Simulation summary

Compound & Space group & Functional & Result & lab value \\
\hline
orthorhombic Cs2GeCl4 & No. 42 & DFT (r2SCAN) & electronic dielectric constant 3.38 & - \\
monoclinic NaRbSiO3 & No. 4 & DFT (r2SCAN) & electronic dielectric constant 2.53; lowest optical phonon frequency at Γ 40 1/cm; highest optical phonon frequency for q → 0 including the nonanalytic term 1095 1/cm; average polar-mode frequency ⟨ω⟩ 94 1/cm & - \\
rock-salt magnesium sulfide & No. 225 & DFT (r2SCAN) & electronic dielectric constant 4.90; lowest optical phonon frequency at Γ 237 1/cm; highest optical phonon frequency for q → 0 including the nonanalytic term 407 1/cm & electronic permittivity 5.11 (rock-salt) \\
rhombohedral ScKS2 & No. 166 & DFT (r2SCAN) & electronic dielectric constant 5.10; lowest optical phonon frequency 117 1/cm; highest optical phonon frequency for q → 0 including the nonanalytic term 374 1/cm; largest principal refractive index 2.37; max. principal BEC of Sc 4.36 e & - \\
rhombohedral ScRbTe2 & No. 166 & DFT (r2SCAN) & electronic dielectric constant 6.88; lowest optical phonon frequency 68 1/cm; highest optical phonon frequency for q → 0 including the nonanalytic term 244 1/cm; largest principal refractive index 2.79; max. principal BEC of Sc 4.52 e & - \\
theta-aluminum oxide & No. 12 & DFT (r2SCAN) & electronic dielectric constant 2.97; lowest optical phonon frequency 198 1/cm; highest optical phonon frequency for q → 0 including the nonanalytic term 961 1/cm; 1/ε_∞ − 1/ε_0 0.216 & Al2O3 (phase not stated): electronic permittivity 3.1 (square of refractive index) \\
monoclinic MoBiK5O4 & No. 4 & DFT (r2SCAN) & electronic dielectric constant 4.86; lowest optical phonon frequency 23 1/cm; highest optical phonon frequency for q → 0 including the nonanalytic term 939 1/cm; frequency ω for in-phase motion of potassium and its periodic copies 112 1/cm & - \\
orthorhombic BeLiSb & No. 62 & DFT (r2SCAN) & electronic dielectric constant 11.50 & - \\
rhombohedral Ca3RuC4N4 & No. 160 & DFT (r2SCAN) & electronic dielectric constant 5.17 & - \\
LiLa2SbO6 & R-3 & DFT (r2SCAN) & electronic dielectric constant 4.24; lowest optical phonon frequency at Γ -15 1/cm; highest optical phonon frequency for q → 0 including the nonanalytic term 691 1/cm & - \\
tetragonal AgRbO & No. 139 & DFT (r2SCAN) & electronic dielectric constant 3.56; lowest optical phonon frequency at Γ 40 1/cm; highest optical phonon frequency for q → 0 including the nonanalytic term 542 1/cm & - \\
orthorhombic bismuth chloride (BiCl3) & No. 62 & DFT (r2SCAN) & electronic dielectric constant 4.68 & - \\